Computed values

Ga3PSb2 (space group Imm2), -2.4% biaxial strain in the (010) plane | r²SCAN | maximum distance from Ga to its first-shell neighbors 2.643 angstrom | ε_zz (z normal to the (010) plane) 1.398 %
ordered In0.6Ga0.2Al0.2Sb (space group Cm, no. 8), biaxial ε_∥ = -1.5%, (100) plane | GGA-PBE | maximum distance from Ga to its first-shell neighbors 2.716 angstrom | ε_zz (z normal to the (100) plane) 1.043 %